{"formula": "NbP", "sg": "I41md, no. 109", "xc": "PET-OMAD-S+D3(BJ) (machine-learned potential)", "volume [Å³ per atom]": 15}
{"formula": "Si3CGe2", "sg": "P3m1, no. 156", "xc": "DFT-LDA", "volume [Å³ per atom]": 17}
{"formula": "InGaN2", "sg": "Pmc21, no. 26", "case": "under uniaxial strain of -0.5% in the [001] direction", "xc": "PET-MAD-S 1.6+D3(BJ) (machine-learned potential)", "volume [Å³ per atom]": 13}
{"formula": "AlInN2", "sg": "R-3m", "case": "+2.25% uniaxial strain along [0001]", "xc": "PET-OMat-S (machine-learned potential)", "volume [Å³ per atom]": 11}